1. GaN(10-10), with one NH2 on each top Ga and one H on each top N, recoil ejection of Ga(NH2) from the surface, kick along the outward normal to the group Ga(NH2) as a whole, which has 3 Ga-N bonds to the surface and whose Ga lies 2.47 Å below the highest atom, 0.99 nm² cell at 0 K, one trajectory after a recoil of 12.65 eV: r²SCAN molecular dynamics (remark: may be off, as the trajectory didn't conserve energy well) normal component of the Ga(NH2) kinetic energy after 144.14 fs 0.37 eV, normal component of the Ga(NH2) kinetic energy after 202.39 fs 0.29 eV, normal component of the Ga(NH2) kinetic energy after 263.3 fs 0.32 eV